Simulation summary

[r2SCAN] CaEu2F6 (P-62m): largest local moment = 6.74 μ_B, saturation magnetisation μ_0M_s = 1.33 T, energy change from FM to the most stable non-FM ordering = 2 meV per magnetic atom
[r2SCAN+rVV10] orthorhombic BaHgSe2 (Pmc21): reaction energy for release of solid selenium = 0.63 eV per Se atom, relative mass loss Δm/m0 for the first Se removal step = 8.0 %
[r2SCAN+rVV10] monoclinic BiAuBr6 (C2/c): formation energy = -0.50 eV per atom
[r2SCAN+rVV10] tetragonal CuMg2O2Cl2 (I4/mmm): magnetic moment per atom = 0.00 Bohr magnetons per atom
[r2SCAN+U+rVV10] O3-type NaFeO2: formation energy = -1.80 eV per atom; vs lab value: formation enthalpy -698 kJ/mol (trigonal, 298 K)
[r2SCAN+U] Cs4NiO2Cl3 (P21/m): mass density = 3.60 g/cm3, energy relative to the most stable decomposition products = 31 meV per atom
[r2SCAN+U] Sr2NiPoO6 (I4/m): magnetic moment per atom = 0.00 Bohr magnetons per atom
[r2SCAN] monoclinic Li2MnFe2O5 (C2): magnetic moment per atom = 0.00 Bohr magnetons per atom